Computed values

| compound | case | functional | remark | result |
|---|---|---|---|---|
| fluorinated α-Al2O3(0001), with 15.3 F per nm² | ligand transfer F* + BCl3 → Cl* + BFCl2, which hands Cl to a top Al atom (originally bonded to 3 O and 3 F; already with 2 Cl in place of as many F), 1.37 nm² cell | transition-state theory on r2SCAN+rVV10 | this method missed its lab check on barriers; a lower path may exist; a surface atom is also pulled from its site | log10 of the pseudo-first-order rate constant in s⁻¹ per free site, from the gas at 1 Torr and 150 °C -17.1; log10 of the pseudo-first-order rate constant in s⁻¹ per free site, from the gas at 1 Torr and 250 °C -13.0; log10 of the pseudo-first-order rate constant in s⁻¹ per free site, from the gas at 1 Torr and 350 °C -10.1; log10 of the rate coefficient in s⁻¹ for crossing the activation barrier from the adsorbed state, 150 °C -9.8; log10 of the rate coefficient in s⁻¹ for crossing the activation barrier from the adsorbed state, 250 °C -5.1; log10 of the rate coefficient in s⁻¹ for crossing the activation barrier from the adsorbed state, 350 °C -1.9 |
| bare amorphous InGaZnO4 | etch step CF4(g) → CF3 (on 1 O) + F (on 1 Ga and 1 Zn) (CF4 breaking its C-F bond), 1.16 nm² cell | transition-state theory on RPBE//r2SCAN+rVV10 | not checked against measurements; one patch of a glass that a learned potential made | common logarithm of the rate in s⁻¹ per empty site for crossing the barrier from the gas at 1 Torr and 25 °C -37.0; common logarithm of the rate in s⁻¹ per empty site for crossing the barrier from the gas at 1 Torr and 250 °C -20.1; common logarithm of the rate in s⁻¹ per empty site for crossing the barrier from the gas at 1 Torr and 600 °C -10.9 |
| Ge(110) surface with its remaining dangling bonds terminated by H | reaction SiHCl3(g) → SiHCl2* + Cl* (dissociative adsorption) at two bonded surface atoms (bare Ge and bare Ge), 1.36 nm² surface cell | transition-state theory on r2SCAN+rVV10 | this method missed its lab check on barriers | lg(r/s⁻¹) per free surface site, gas → TS, 1 Torr, 300 °C -0.7; lg(r/s⁻¹) per free surface site, gas → TS, 1 Torr, 400 °C -0.5; lg(r/s⁻¹) per free surface site, gas → TS, 1 Torr, 500 °C -0.3; lg(k/s⁻¹), adsorbed state → TS, at 300 °C 7.7; lg(k/s⁻¹), adsorbed state → TS, at 400 °C 8.2; lg(k/s⁻¹), adsorbed state → TS, at 500 °C 8.7 |
| Cl-covered Si(111) with one adatom bound to each topmost Si | etch step (*Si)3SiCl + MeOH(g) → (*Si)3Si(OCH3) + HCl(g) (MeOH replacing Cl), 1.15 nm² surface cell | transition-state theory on rev-vdW-DF2//r2SCAN+rVV10 | r2SCAN+rVV10 missed its lab check on barriers | common logarithm of the rate in s⁻¹ per empty site for crossing the barrier from the gas at 1 Torr and 25 °C -23.5; common logarithm of the rate in s⁻¹ per empty site for crossing the barrier from the gas at 1 Torr and 250 °C -13.2; common logarithm of the rate in s⁻¹ per empty site for crossing the barrier from the gas at 1 Torr and 600 °C -7.5; log₁₀[k(25 °C)/s⁻¹] for reaction from the adsorbed complex -15.7; log₁₀[k(250 °C)/s⁻¹] for reaction from the adsorbed complex -4.4 |
| Si₀.₂₅Ge₀.₇₅(001) 2×1 surface with spectator H adatoms away from the reaction site, its in-plane lattice fixed to that of Si (−3.0% strain) | reaction SiHCl3(g) → SiHCl2* + Cl* (dissociative adsorption) at the two atoms of one dimer (bare Si and bare Si), 2.36 nm² surface cell | transition-state theory on HSE06-D3(BJ)//r2SCAN+rVV10 | r2SCAN+rVV10 missed its lab check on barriers; a barrierless path may exist; one random arrangement of the alloy | lg(r/s⁻¹) per free surface site, gas → TS, 1 Torr, 300 °C 3.8; lg(r/s⁻¹) per free surface site, gas → TS, 1 Torr, 400 °C 3.4; lg(r/s⁻¹) per free surface site, gas → TS, 1 Torr, 500 °C 3.1; lg(k/s⁻¹), adsorbed state → TS, at 300 °C 9.9; lg(k/s⁻¹), adsorbed state → TS, at 400 °C 10.2; lg(k/s⁻¹), adsorbed state → TS, at 500 °C 10.4 |
| β-Si3N4(0001) with 6.0 Cl and 6.0 NH per nm² | etch step (*N)2(*NH)SiCl + H2O(g) → (*N)2(*NH)Si(OH) + HCl(g) (H2O replacing Cl), 1.50 nm² cell | transition-state theory on rev-vdW-DF2//r2SCAN+rVV10 | r2SCAN+rVV10 missed its lab check on barriers | common logarithm of the rate in s⁻¹ per empty site for crossing the barrier from the gas at 1 Torr and 25 °C -17.9; common logarithm of the rate in s⁻¹ per empty site for crossing the barrier from the gas at 1 Torr and 250 °C -9.5; common logarithm of the rate in s⁻¹ per empty site for crossing the barrier from the gas at 1 Torr and 600 °C -5.0; log₁₀[k(25 °C)/s⁻¹] for reaction from the adsorbed complex -11.4 |
| bare wz-ZnO(10-10) slab | etch step CF4(g) → CF3 (on 1 O) + F (on 2 Zn) (CF4 breaking its C-F bond), 1.34 nm² surface cell | transition-state theory on r2SCAN+rVV10 | not checked against measurements | common logarithm of the rate in s⁻¹ per empty site for crossing the barrier from the gas at 1 Torr and 25 °C -28.5; common logarithm of the rate in s⁻¹ per empty site for crossing the barrier from the gas at 1 Torr and 250 °C -15.3; common logarithm of the rate in s⁻¹ per empty site for crossing the barrier from the gas at 1 Torr and 600 °C -8.1; log₁₀[k(25 °C)/s⁻¹] for reaction from the adsorbed complex -23.6; log₁₀[k(250 °C)/s⁻¹] for reaction from the adsorbed complex -8.4; log₁₀[k(600 °C)/s⁻¹] for reaction from the adsorbed complex -0.2 |
| Si₀.₅Ge₀.₅(100) 2×1 with a single H bonded to each dimer atom | etch step (*Ge)(*GeH)(*Si)SiH + H2O(g) → (*Ge)(*GeH)(*Si)Si(OH) + H2(g) (H2O replacing H), Si site, starting bonds (Å): H 1.49, Si 2.36, Ge 2.40, Ge 2.45, cell 1.22 nm² | transition-state theory on rev-vdW-DF2//r2SCAN+rVV10 | r2SCAN+rVV10 missed its lab check on barriers; one random arrangement of the alloy | log10 of the pseudo-first-order rate constant in s⁻¹ per free site, from the gas at 1 Torr and 25 °C -18.0; log10 of the pseudo-first-order rate constant in s⁻¹ per free site, from the gas at 1 Torr and 250 °C -9.1; log10 of the pseudo-first-order rate constant in s⁻¹ per free site, from the gas at 1 Torr and 600 °C -4.2; log10 of the rate coefficient in s⁻¹ for crossing the activation barrier from the adsorbed state, 25 °C -11.4; log10 of the rate coefficient in s⁻¹ for crossing the activation barrier from the adsorbed state, 250 °C -1.5 |
| H-covered Si(001)-2×1, with one C atom just under the site | reaction SiCl2(g) + H* → SiHCl2* (insertion in a surface bond) at a surface Si atom, 2.36 nm² cell | transition-state theory on r2SCAN+rVV10 | not checked against measurements | lg(r/s⁻¹) per free surface site, gas → TS, 1 Torr, 400 °C 1.9; lg(r/s⁻¹) per free surface site, gas → TS, 1 Torr, 600 °C 1.8; lg(r/s⁻¹) per free surface site, gas → TS, 1 Torr, 800 °C 1.8; lg(r/s⁻¹) per free surface site, gas → TS, 1 Torr, 1000 °C 1.8; lg(k/s⁻¹), adsorbed state → TS, at 400 °C 9.3; lg(k/s⁻¹), adsorbed state → TS, at 600 °C 10.0 |
| bare Cu(100) | etch step CF4(g) → CF3 (on 1 Cu) + F (on 2 Cu) (CF4 breaking its C-F bond), 1.01 nm² cell | transition-state theory on RPBE//r2SCAN+rVV10 | not checked against measurements | log10 of the pseudo-first-order rate constant in s⁻¹ per free site, from the gas at 1 Torr and 25 °C -28.8; log10 of the pseudo-first-order rate constant in s⁻¹ per free site, from the gas at 1 Torr and 250 °C -14.7; log10 of the pseudo-first-order rate constant in s⁻¹ per free site, from the gas at 1 Torr and 600 °C -6.9 |
| α-cristobalite SiO2(101) with 4.9 single silanols per nm² | reaction O-SiH(NMe2)2* + H2O → O-SiH(NMe2)(OH)* + HNMe2 (co-reactant's ligand exchange; following O-H* + SiH(NMe2)3 → O-SiH(NMe2)2* + HNMe2; the grafted Si is bonded to one O of the surface), 1.63 nm² cell | transition-state theory on ωB97M-V//r2SCAN+rVV10 | r2SCAN+rVV10 missed its lab check on barriers; a higher saddle may lie on the way | lg(r/s⁻¹) per free surface site, gas → TS, 1 Torr, 100 °C -2.5; lg(r/s⁻¹) per free surface site, gas → TS, 1 Torr, 200 °C -1.8; lg(r/s⁻¹) per free surface site, gas → TS, 1 Torr, 300 °C -1.4; lg(r/s⁻¹) per free surface site, gas → TS, 1 Torr, 400 °C -1.0; lg(k/s⁻¹), adsorbed state → TS, at 100 °C 0.3; lg(k/s⁻¹), adsorbed state → TS, at 200 °C 2.8 |
| clean (100) surface of ZrN | etch step *NH + HCl(g) → Cl (on 1 Zr) + *NH-H (HCl splitting its H-Cl bond; once the site has reacted with 1 HCl), 1.36 nm² surface cell | transition-state theory on rev-vdW-DF2//r2SCAN+rVV10 | not checked against measurements; a barrierless path may exist | log10 of the pseudo-first-order rate constant in s⁻¹ per free site, from the gas at 1 Torr and 600 °C 4.4; log10 of the rate coefficient in s⁻¹ for crossing the activation barrier from the adsorbed state, 25 °C 6.5; log10 of the rate coefficient in s⁻¹ for crossing the activation barrier from the adsorbed state, 250 °C 9.4; log10 of the rate coefficient in s⁻¹ for crossing the activation barrier from the adsorbed state, 600 °C 10.9 |
| AlN(10-10), with one NH2 on each top Al and one H on each top N | reaction N-AlCl2* + H → N-AlCl* + HCl (ligand's removal by a hydrogen atom; following N-H* + AlCl3 → N-AlCl2* + HCl; the grafted Al is bonded to one N and two NH2 of the surface), 0.93 nm² cell | transition-state theory on HSE06-D3(BJ)//r2SCAN+rVV10 | not checked against measurements; the products lie above the transition state | lg(r/s⁻¹) per free surface site, gas → TS, 1 Torr, 100 °C -7.0; lg(r/s⁻¹) per free surface site, gas → TS, 1 Torr, 200 °C -4.4; lg(r/s⁻¹) per free surface site, gas → TS, 1 Torr, 300 °C -2.7; lg(r/s⁻¹) per free surface site, gas → TS, 1 Torr, 400 °C -1.5 |
| clean (111) face of In₂O₃ in the bixbyite structure | etch step CF4(g) → CF3 (on 1 O) + F (on 2 In) (CF4 breaking its C-F bond), 1.78 nm² surface cell | transition-state theory on HSE06-D3(BJ)//r2SCAN+rVV10 | not checked against measurements | common logarithm of the rate in s⁻¹ per empty site for crossing the barrier from the gas at 1 Torr and 25 °C -34.1; common logarithm of the rate in s⁻¹ per empty site for crossing the barrier from the gas at 1 Torr and 250 °C -18.4; common logarithm of the rate in s⁻¹ per empty site for crossing the barrier from the gas at 1 Torr and 600 °C -9.9; log₁₀[k(25 °C)/s⁻¹] for reaction from the adsorbed complex -27.4; log₁₀[k(250 °C)/s⁻¹] for reaction from the adsorbed complex -10.5 |
| otherwise clean (11-20)-oriented GaN surface | reaction NH3(g) + C2H5* → NH2* + C2H6(g) (exchange with a surface group; the molecule's H atom bonds to the surface group's C atom, and the rest of the molecule stays on the surface) at a surface Ga atom, neighbouring N capped by H, 1.14 nm² simulation cell | transition-state theory on HSE06-D3(BJ)//r2SCAN+rVV10 | not checked against measurements | lg(r/s⁻¹) per free surface site, gas → TS, 1 Torr, 700 °C -0.1; lg(r/s⁻¹) per free surface site, gas → TS, 1 Torr, 900 °C 0.4; lg(r/s⁻¹) per free surface site, gas → TS, 1 Torr, 1100 °C 0.7; lg(k/s⁻¹), adsorbed state → TS, at 700 °C 3.5; lg(k/s⁻¹), adsorbed state → TS, at 900 °C 5.1; lg(k/s⁻¹), adsorbed state → TS, at 1100 °C 6.2 |
| Si(001)-(2×1):H with one P atom immediately below the reaction site, which is itself not part of the H coverage | reaction SiH2Cl2(g) → SiH2Cl* + Cl* (dissociative adsorption) at the two atoms of one dimer (bare Si and bare Si), 2.36 nm² surface cell | transition-state theory on r2SCAN+rVV10 | this method missed its lab check on barriers; a lower path may exist | lg(r/s⁻¹) per free surface site, gas → TS, 1 Torr, 400 °C 1.5; lg(r/s⁻¹) per free surface site, gas → TS, 1 Torr, 600 °C 1.6; lg(r/s⁻¹) per free surface site, gas → TS, 1 Torr, 800 °C 1.6; lg(r/s⁻¹) per free surface site, gas → TS, 1 Torr, 1000 °C 1.7; lg(k/s⁻¹), adsorbed state → TS, at 400 °C 10.2; lg(k/s⁻¹), adsorbed state → TS, at 600 °C 10.6 |
| H-covered 2×2 GaP(001) surface | reaction AsH3(g) + H* → AsH2* + H2(g) (exchange with a surface group; the molecule's H atom bonds to the surface group's H atom, and the rest of the molecule stays on the surface) at a surface P atom, a single H on every dimer, surface cell of 1.18 nm² | transition-state theory on rev-vdW-DF2//r2SCAN+rVV10 | not checked against measurements | lg(r/s⁻¹) per free surface site, gas → TS, 1 Torr, 400 °C -4.9; lg(r/s⁻¹) per free surface site, gas → TS, 1 Torr, 550 °C -3.5; lg(r/s⁻¹) per free surface site, gas → TS, 1 Torr, 700 °C -2.5; lg(k/s⁻¹), adsorbed state → TS, at 400 °C 3.1 |
| clean GaAs(001)-β2(2×4) | reaction GaCl3(g) → GaCl2* + Cl* (dissociative adsorption; GaCl2 goes to the Ga atom and Cl to the As atom) at a threefold atom at the trench's edge and the dimer atom that it bears (bare Ga and bare As), 2.55 nm² cell | transition-state theory on ωB97M-V//r2SCAN+rVV10 | r2SCAN+rVV10 missed its lab check on barriers; one fragment hasn't reached its own site | lg(r/s⁻¹) per free surface site, gas → TS, 1 Torr, 550 °C -0.6; lg(r/s⁻¹) per free surface site, gas → TS, 1 Torr, 700 °C -0.1; lg(k/s⁻¹), adsorbed state → TS, at 400 °C -1.6; lg(k/s⁻¹), adsorbed state → TS, at 550 °C 1.2; lg(k/s⁻¹), adsorbed state → TS, at 700 °C 3.0 |
| bare α-MoO3(010) | etch step ClF3(g) → ClF2 (on 1 O) + F (on 1 Mo) (ClF3 breaking its Cl-F bond), 1.29 nm² cell | transition-state theory on r2SCAN+rVV10 | not checked against measurements; the slab may be too thin | log10 of the pseudo-first-order rate constant in s⁻¹ per free site, from the gas at 1 Torr and 25 °C -2.8; log10 of the pseudo-first-order rate constant in s⁻¹ per free site, from the gas at 1 Torr and 250 °C -1.5; log10 of the pseudo-first-order rate constant in s⁻¹ per free site, from the gas at 1 Torr and 600 °C -0.6; log10 of the rate coefficient in s⁻¹ for crossing the activation barrier from the adsorbed state, 25 °C 2.5; log10 of the rate coefficient in s⁻¹ for crossing the activation barrier from the adsorbed state, 250 °C 6.3; log10 of the rate coefficient in s⁻¹ for crossing the activation barrier from the adsorbed state, 600 °C 8.3 |
| Si₀.₇₅Ge₀.₂₅(001) 2×1 surface with spectator H adatoms away from the reaction site, its in-plane lattice fixed to that of Si (−1.0% strain) | reaction SiH2Cl2(g) → SiH2Cl* + Cl* (dissociative adsorption; SiH2Cl goes to the Ge atom and Cl to the Si atom) at the two atoms of one dimer (bare Si and bare Ge), 2.36 nm² surface cell | transition-state theory on r2SCAN+rVV10 | this method missed its lab check on barriers; a barrierless path may exist; one random arrangement of the alloy | lg(r/s⁻¹) per free surface site, gas → TS, 1 Torr, 400 °C 2.5; lg(r/s⁻¹) per free surface site, gas → TS, 1 Torr, 600 °C 2.3; lg(r/s⁻¹) per free surface site, gas → TS, 1 Torr, 800 °C 2.1; lg(r/s⁻¹) per free surface site, gas → TS, 1 Torr, 1000 °C 2.1; lg(k/s⁻¹), adsorbed state → TS, at 400 °C 10.8; lg(k/s⁻¹), adsorbed state → TS, at 600 °C 11.0 |